When Br8Sr3V (C222, no. 21) is calculated with HSE06, the theoretical band gap is 4.22 eV. We ran r²SCAN+rVV10 shifted to the HSE06 gap on C9H10N2S (P-1, no. 2) and found that its onset of direct absorption at 1 per μm is 3.60 eV, its theoretical onset above band gap is 0.10 eV, its onset of direct absorption at 10 per μm is 4.08 eV, its direct absorption at 589 nm is 0.00 per μm and its efficiency of an ideal solar cell 0.5 μm thick by direct absorption is 0.9 %. We ran r2SCAN on Ge12Pd4Sr (Im-3, no. 204) and found that its wavelength (dip in reflectance) is 630 nm and its reflectance (dip in reflectance) is 57 %. When SrCaGa3 (Cmcm) is calculated with r2SCAN, the wavelength (dip in reflectance) is 430 nm and the reflectance (dip in reflectance) is 39 %. When GeLi2Mn3O8 (C2/m, no. 12) is calculated with r²SCAN+U, the energy above hull is 3 meV/atom and the density is 4.45 g/cm³. When V5RhGe2 (P-4m2) is calculated with r2SCAN, the plasma frequency is 3.52 eV, the rms Fermi velocity is 2.86 ×10⁵ m/s, the resistivity times mean free path is 12.1 ×10⁻¹⁶ Ω m², the lowest plasma frequency is 3.43 eV, the highest plasma frequency is 3.56 eV and the resistivity times mean free path along best axis is 12.1 ×10⁻¹⁶ Ω m². When Cu2F8GdTl (I422, no. 97) is calculated with r²SCAN shifted to the HSE06 gap, the onset of direct absorption at 1 per μm is 3.86 eV, the theoretical onset above band gap is 0.06 eV, the onset of direct absorption at 10 per μm is 3.94 eV, the direct absorption at 589 nm is 0.00 per μm and the efficiency of an ideal solar cell 0.5 μm thick by direct absorption is 0.2 %. When AgNi4Se8 (F-43m) is calculated with r2SCAN, the states at the Fermi level is 0.55 per eV per atom.